First-principles data

compound & symmetry & system & functional & result \\
\hline
MgZnO2 & P4/mmm & (110) surface, 4.2 Å film & DFT-PBEsol & conduction band minimum below the vacuum level 3.39 eV \\
Pd2BC2(110) slab & I4/mmm, No. 139 & 4.1 Å film & DFT-PBE & specific surface energy 0.89 J m-2 \\